When hexagonal Sc<sub>5</sub>Pd<sub>3</sub> (space group P6<sub>3</sub>/mcm, #193) is calculated with r²SCAN, the Sc 3d PDOS per atom integrated over occupied states is 1.8, the centroid of the occupied Sc 3d PDOS (E<sub>F</sub> = 0) is -1.75 eV, the Pd 4d PDOS per atom integrated over occupied states is 9.3 and the centroid of the occupied Pd 4d PDOS (E<sub>F</sub> = 0) is -3.80 eV. When monoclinic Ba<sub>3</sub>Sn<sub>2</sub>Sb<sub>4</sub> (space group C2/m, #12) is calculated with r2SCAN+rVV10, the Ba 5p PDOS per atom integrated over occupied states is 6.0, the centroid of the occupied Ba 5p PDOS (E<sub>F</sub> = 0) is -13.99 eV, the Sn 5s PDOS per atom integrated over occupied states is 1.7, the centroid of the occupied Sn 5s PDOS (E<sub>F</sub> = 0) is -6.79 eV, the Sn 5p PDOS per atom integrated over occupied states is 2.4 and the Sb 5s PDOS per atom integrated over occupied states is 1.7. When orthorhombic K<sub>2</sub>Cu<sub>2</sub>TiTe<sub>4</sub> (space group C222, #21) is calculated with r2SCAN+rVV10, the K 3p PDOS per atom integrated over occupied states is 6.0, the occupied K 3p band center relative to the valence band maximum is -14.61 eV, the Cu 3d PDOS per atom integrated over occupied states is 9.8, the occupied Cu 3d band center relative to the valence band maximum is -2.45 eV, the Ti 3d PDOS per atom integrated over occupied states is 2.9 and the occupied Ti 3d band center relative to the valence band maximum is -2.03 eV. When monoclinic V<sub>2</sub>Pd<sub>8</sub>Pt (space group C2/m, #12) is calculated with r²SCAN, the V 3d PDOS per atom integrated over occupied states is 3.7, the centroid of the occupied V 3d PDOS (E<sub>F</sub> = 0) is -2.13 eV, the Pd 4d PDOS per atom integrated over occupied states is 9.3, the centroid of the occupied Pd 4d PDOS (E<sub>F</sub> = 0) is -3.09 eV, the Pt 5d PDOS per atom integrated over occupied states is 9.0 and the centroid of the occupied Pt 5d PDOS (E<sub>F</sub> = 0) is -2.87 eV. We ran r2SCAN+rVV10 on hexagonal Cs<sub>3</sub>K<sub>3</sub>Te<sub>4</sub>Se<sub>2</sub> (space group P-62m, #189) and found that its Te 5p PDOS per atom integrated over occupied states is 4.8, its occupied Te 5p band center relative to the valence band maximum is -1.44 eV, its Se 4p PDOS per atom integrated over occupied states is 4.8 and its occupied Se 4p band center relative to the valence band maximum is -1.88 eV. We ran r²SCAN on Ni5Cu2SiB2 (space group P4/mbm) and found that its B 2p PDOS per atom integrated over occupied states is 2.7 and its centroid of the occupied B 2p PDOS (E<sub>F</sub> = 0) is -5.12 eV. We ran r²SCAN on CaAu6In (space group Pm-3) and found that its Au 5d PDOS per atom integrated over occupied states is 9.8, its centroid of the occupied Au 5d PDOS (E<sub>F</sub> = 0) is -4.42 eV, its In 5s PDOS per atom integrated over occupied states is 1.4, its centroid of the occupied In 5s PDOS (E<sub>F</sub> = 0) is -5.62 eV, its In 5p PDOS per atom integrated over occupied states is 2.3 and its centroid of the occupied In 5p PDOS (E<sub>F</sub> = 0) is -4.16 eV. We ran r²SCAN on Sr3PtP4 (space group Immm) and found that its Pt 5d PDOS per atom integrated over occupied states is 8.9, its centroid of the occupied Pt 5d PDOS (E<sub>F</sub> = 0) is -4.04 eV, its P 3p PDOS per atom integrated over occupied states is 4.2 and its centroid of the occupied P 3p PDOS (E<sub>F</sub> = 0) is -3.48 eV. When tetragonal Sc<sub>5</sub>Ni<sub>4</sub>In (space group P4/mmm, #123) is calculated with r²SCAN, the In 5p PDOS per atom integrated over occupied states is 2.5 and the centroid of the occupied In 5p PDOS (E<sub>F</sub> = 0) is -2.55 eV. We ran r²SCAN on monoclinic Ba<sub>2</sub>Rh<sub>2</sub>Si (space group C2/c, #15) and found that its Ba 5p PDOS per atom integrated over occupied states is 5.9, its centroid of the occupied Ba 5p PDOS (E<sub>F</sub> = 0) is -13.74 eV, its Rh 4d PDOS per atom integrated over occupied states is 8.7, its centroid of the occupied Rh 4d PDOS (E<sub>F</sub> = 0) is -2.14 eV, its Si 3p PDOS per atom integrated over occupied states is 3.0 and its centroid of the occupied Si 3p PDOS (E<sub>F</sub> = 0) is -3.13 eV. When orthorhombic Sr<sub>5</sub>SiSb<sub>2</sub> (space group Pnma, #62) is calculated with r2SCAN+rVV10, the Si 3p PDOS per atom integrated over occupied states is 4.4, the occupied Si 3p band center relative to the valence band maximum is -0.51 eV, the Sb 5s PDOS per atom integrated over occupied states is 1.8, the occupied Sb 5s band center relative to the valence band maximum is -8.21 eV, the Sb 5p PDOS per atom integrated over occupied states is 4.9 and the occupied Sb 5p band center relative to the valence band maximum is -1.36 eV. We ran r²SCAN on Y3Ag3SbS8 (space group R-3m) and found that its S 3p PDOS per atom integrated over occupied states is 4.8 and its centroid of the occupied S 3p PDOS (E<sub>F</sub> = 0) is -3.00 eV. We ran r²SCAN on Ti4W2C3As3 (space group C2/c) and found that its As 4s PDOS per atom integrated over occupied states is 1.6, its centroid of the occupied As 4s PDOS (E<sub>F</sub> = 0) is -11.79 eV, its As 4p PDOS per atom integrated over occupied states is 3.7 and its centroid of the occupied As 4p PDOS (E<sub>F</sub> = 0) is -3.90 eV. We ran r²SCAN on tetragonal Mg<sub>2</sub>In<sub>8</sub>Ga (space group P4/mmm, #123) and found that its Ga 4p PDOS per atom integrated over occupied states is 2.0 and its centroid of the occupied Ga 4p PDOS (E<sub>F</sub> = 0) is -3.65 eV. When Rb2CaPuO6 (space group Fm-3m) is calculated with r²SCAN, the Rb 4p PDOS per atom integrated over occupied states is 5.9, the occupied Rb 4p band center relative to the valence band maximum is -8.60 eV, the Pu 6d PDOS per atom integrated over occupied states is 1.7, the occupied Pu 6d band center relative to the valence band maximum is -2.92 eV, the Pu 5f PDOS per atom integrated over occupied states is 4.7 and the occupied Pu 5f band center relative to the valence band maximum is -2.19 eV. We ran r²SCAN on orthorhombic Nb<sub>3</sub>CuN (space group Cmcm, #63) and found that its Nb 4d PDOS per atom integrated over occupied states is 4.0, its centroid of the occupied Nb 4d PDOS (E<sub>F</sub> = 0) is -2.44 eV, its Cu 3d PDOS per atom integrated over occupied states is 9.6, its centroid of the occupied Cu 3d PDOS (E<sub>F</sub> = 0) is -3.58 eV, its N 2p PDOS per atom integrated over occupied states is 4.0 and its centroid of the occupied N 2p PDOS (E<sub>F</sub> = 0) is -6.02 eV. When trigonal Ba<sub>2</sub>ZnCoO<sub>2</sub>Te<sub>2</sub> (space group P3m1, #156) is calculated with r2SCAN+rVV10, the Ba 5p PDOS per atom integrated over occupied states is 5.9, the occupied Ba 5p band center relative to the valence band maximum is -12.19 eV, the Zn 3d PDOS per atom integrated over occupied states is 9.9, the occupied Zn 3d band center relative to the valence band maximum is -6.72 eV, the Co 3d PDOS per atom integrated over occupied states is 7.5 and the occupied Co 3d band center relative to the valence band maximum is -2.34 eV. We ran r2SCAN+U on tetragonal K<sub>2</sub>CuPdF<sub>6</sub> (space group I4/mmm, #139) and found that its K 3p PDOS per atom integrated over occupied states is 6.0, its occupied K 3p band center relative to the valence band maximum is -12.14 eV, its Cu 3d PDOS per atom integrated over occupied states is 9.1, its occupied Cu 3d band center relative to the valence band maximum is -3.63 eV, its Pd 4d PDOS per atom integrated over occupied states is 8.3 and its occupied Pd 4d band center relative to the valence band maximum is -2.01 eV. When monoclinic C<sub>14</sub>H<sub>18</sub>Cl<sub>3</sub>NO<sub>2</sub>S (space group P2<sub>1</sub>, #4) is calculated with r2SCAN+rVV10, the C 2p PDOS per atom integrated over occupied states is 2.8, the occupied C 2p band center relative to the valence band maximum is -4.61 eV, the H 1s PDOS per atom integrated over occupied states is 0.7, the occupied H 1s band center relative to the valence band maximum is -4.85 eV, the O 2p PDOS per atom integrated over occupied states is 4.5 and the occupied O 2p band center relative to the valence band maximum is -3.38 eV. We ran r²SCAN on beta-ZrNiH (space group Cmcm, #63) and found that its Zr 4d PDOS per atom integrated over occupied states is 3.2, its centroid of the occupied Zr 4d PDOS (E<sub>F</sub> = 0) is -2.70 eV, its Ni 3d PDOS per atom integrated over occupied states is 8.8, its centroid of the occupied Ni 3d PDOS (E<sub>F</sub> = 0) is -2.07 eV, its H 1s PDOS per atom integrated over occupied states is 1.2 and its centroid of the occupied H 1s PDOS (E<sub>F</sub> = 0) is -6.10 eV. We ran r2SCAN+U+rVV10 on trigonal KMgCoCl<sub>6</sub> (space group P312, #149) and found that its K 3p PDOS per atom integrated over occupied states is 6.0, its occupied K 3p band center relative to the valence band maximum is -11.29 eV, its Co 3d PDOS per atom integrated over occupied states is 7.4, its occupied Co 3d band center relative to the valence band maximum is -1.92 eV, its Cl 3p PDOS per atom integrated over occupied states is 5.6 and its occupied Cl 3p band center relative to the valence band maximum is -1.59 eV. When orthorhombic Rh<sub>3</sub>PtSn<sub>2</sub> (space group Pmc2<sub>1</sub>, #26) is calculated with r²SCAN, the Sn 5p PDOS per atom integrated over occupied states is 2.5 and the centroid of the occupied Sn 5p PDOS (E<sub>F</sub> = 0) is -4.35 eV. We ran r2SCAN+rVV10 on CsK2AgI4 (space group Cmcm) and found that its I 5p PDOS per atom integrated over occupied states is 5.7 and its occupied I 5p band center relative to the valence band maximum is -1.06 eV. When rhombohedral KLi<sub>2</sub>ScI<sub>6</sub> (space group R3, #146) is calculated with r2SCAN+rVV10, the K 3p PDOS per atom integrated over occupied states is 6.0, the occupied K 3p band center relative to the valence band maximum is -12.66 eV, the Sc 3d PDOS per atom integrated over occupied states is 1.6, the I 5p PDOS per atom integrated over occupied states is 5.5 and the occupied I 5p band center relative to the valence band maximum is -1.30 eV.